Simulation summary

| crystal | symmetry | case | method | remark | result |
|---|---|---|---|---|---|
| L12 NbRu3 | Pm-3m, No. 221 | substitutional Co impurity at the Nb site (Co_Nb), 1/8 substitution | DFT (r2SCAN) | - | density of states within about 0.4 eV of the Fermi level 1.033 states/eV per atom; spin polarisation near the Fermi level -1.21 %; largest spin moment on one atom 1.764 μB |
| NaHgSe | C2/m | (010) surface, 5.4 Å film | DFT (r2SCAN) | - | surface energy 0.24 J/m² |
| Rh3ScY2(100) surface | Cmmm, No. 65 | slab thickness = 9.4 Å | HISS | - | calculated band gap 0.00 eV |
| NiRuSc2 | Fm-3m, No. 225 | neutral Ni on the Ru site (Ni_Ru), 32-site supercell, all Δμ = 0 relative to the elemental phases | hybrid DFT (HSE06) | doubtful: it includes the strain energy of another functional's geometry | defect formation energy 0.73 eV |